{"formula": "monoclinic Ca4SrS5", "sg": "#12", "case": "(100)-oriented surface, film thickness 11.6 Å", "xc": "HSE06", "calculated bandgap [eV]": 2.24}
{"formula": "MgVN2", "sg": "R-3m", "case": "(10-10) surface, 6.7 Å film", "xc": "mBEEF", "remark": "doubtful: the gap is so narrow that the bands may be crossed or inverted", "calculated bandgap [eV]": 0.09}
{"formula": "Sc3Au2CuZn3", "sg": "P-62m", "xc": "PBEsol", "calculated bandgap [eV]": 0.00}
{"formula": "tetragonal AlIr3V2", "sg": "#123", "case": "(110)-oriented surface, film thickness 3.9 Å", "xc": "HSE06", "calculated bandgap [eV]": 0.00}